Calculated properties

Task: estimate the r2SCAN+rVV10 result for amorphous Si62Al18P13Mg7 oxide (remark: a learned potential made the glass; this method failed its lab check; its conductivities tend to be low).
Answer: Allen-Feldman thermal conductivity at 100 K 0.448 W/m·K, Allen-Feldman thermal conductivity at 150 K 0.620 W/m·K, Allen-Feldman thermal conductivity at 200 K 0.740 W/m·K, Allen-Feldman thermal conductivity at 250 K 0.827 W/m·K, Allen-Feldman thermal conductivity at 400 K 0.982 W/m·K and Allen-Feldman thermal conductivity at 500 K 1.04 W/m·K

Task: estimate the r2SCAN+rVV10 result for a-C30H11Si59 (mass density 2.535 g cm⁻³) (remark: a learned potential made the glass; this method failed its lab check; its conductivities tend to be low).
Answer: Allen-Feldman thermal conductivity at 100 K 0.397 W/m·K, Allen-Feldman thermal conductivity at 150 K 0.581 W/m·K, Allen-Feldman thermal conductivity at 200 K 0.702 W/m·K, Allen-Feldman thermal conductivity at 250 K 0.780 W/m·K, Allen-Feldman thermal conductivity at 400 K 0.895 W/m·K and Allen-Feldman thermal conductivity at 500 K 0.929 W/m·K

Q: What does r2SCAN+rVV10 give for a-Ta0.5Bi0.3Al0.12Nb0.08Ox (remark: a learned potential made the glass; this method failed its lab check; its conductivities tend to be low)?
A: The Allen-Feldman thermal conductivity at 600 K is 0.716 W/m·K.

Task: estimate the r2SCAN+rVV10 result for a-La0.6Zr0.4Ox (remark: a learned potential made the glass; this method failed its lab check; its conductivities tend to be low).
Answer: Allen-Feldman thermal conductivity at 600 K 0.898 W/m·K

Q: What does r2SCAN+rVV10 give for a-Ag–In–Se (22 at.% Ag, 7 at.% In and 71 at.% Se) (remark: a learned potential made the glass; this method failed its lab check; its conductivities tend to be low)?
A: The Allen-Feldman thermal conductivity at 600 K is 0.181 W/m·K.

Q: What does r2SCAN+rVV10 give for amorphous Sn51Al30Ga19 oxide (remark: a learned potential made the glass; this method failed its lab check; its conductivities tend to be low)?
A: The Allen-Feldman thermal conductivity at 100 K is 0.429 W/m·K, the Allen-Feldman thermal conductivity at 150 K is 0.599 W/m·K, the Allen-Feldman thermal conductivity at 200 K is 0.723 W/m·K, the Allen-Feldman thermal conductivity at 250 K is 0.813 W/m·K, the Allen-Feldman thermal conductivity at 400 K is 0.958 W/m·K and the Allen-Feldman thermal conductivity at 500 K is 1.00 W/m·K.

Task: estimate the r2SCAN+rVV10 result for a-Hf0.57Sc0.43Ox (remark: a learned potential made the glass; this method failed its lab check; its conductivities tend to be low).
Answer: Allen-Feldman thermal conductivity at 100 K 0.424 W/m·K, Allen-Feldman thermal conductivity at 150 K 0.611 W/m·K, Allen-Feldman thermal conductivity at 200 K 0.752 W/m·K, Allen-Feldman thermal conductivity at 250 K 0.852 W/m·K, Allen-Feldman thermal conductivity at 400 K 1.01 W/m·K and Allen-Feldman thermal conductivity at 500 K 1.06 W/m·K

Task: estimate the r2SCAN+rVV10 result for amorphous Zn67In33 oxide (remark: a learned potential made the glass; this method failed its lab check; its conductivities tend to be low).
Answer: Allen-Feldman thermal conductivity at 100 K 0.468 W/m·K, Allen-Feldman thermal conductivity at 150 K 0.599 W/m·K, Allen-Feldman thermal conductivity at 200 K 0.687 W/m·K, Allen-Feldman thermal conductivity at 250 K 0.746 W/m·K, Allen-Feldman thermal conductivity at 400 K 0.833 W/m·K and Allen-Feldman thermal conductivity at 500 K 0.858 W/m·K

Q: What does r2SCAN+rVV10 give for a-Ge–As–Se (38 at.% Ge, 7 at.% As and 55 at.% Se) (remark: a learned potential made the glass; this method failed its lab check; its conductivities tend to be low)?
A: The Allen-Feldman thermal conductivity at 100 K is 0.159 W/m·K, the Allen-Feldman thermal conductivity at 150 K is 0.171 W/m·K, the Allen-Feldman thermal conductivity at 200 K is 0.176 W/m·K, the Allen-Feldman thermal conductivity at 250 K is 0.179 W/m·K, the Allen-Feldman thermal conductivity at 400 K is 0.182 W/m·K and the Allen-Feldman thermal conductivity at 500 K is 0.183 W/m·K.

Task: estimate the r2SCAN+rVV10 result for amorphous indium gallium tin oxide (Ga/(In+Ga+Sn) = 0.35, Sn/(In+Ga+Sn) = 0.05) (remark: a learned potential made the glass; this method failed its lab check; its conductivities tend to be low).
Answer: Allen-Feldman thermal conductivity at 100 K 0.440 W/m·K, Allen-Feldman thermal conductivity at 150 K 0.582 W/m·K, Allen-Feldman thermal conductivity at 200 K 0.681 W/m·K, Allen-Feldman thermal conductivity at 250 K 0.748 W/m·K, Allen-Feldman thermal conductivity at 400 K 0.852 W/m·K and Allen-Feldman thermal conductivity at 500 K 0.883 W/m·K

Q: What does r2SCAN+rVV10 give for a-Ge–Te–Se (47 at.% Ge, 22 at.% Te and 31 at.% Se) (remark: a learned potential made the glass; this method failed its lab check; its conductivities tend to be low)?
A: The Allen-Feldman thermal conductivity at 600 K is 0.182 W/m·K.

Task: estimate the r2SCAN+rVV10 result for a-Zn0.56Sn0.24Ga0.2Ox (remark: a learned potential made the glass; this method failed its lab check; its conductivities tend to be low).
Answer: Allen-Feldman thermal conductivity at 600 K 0.898 W/m·K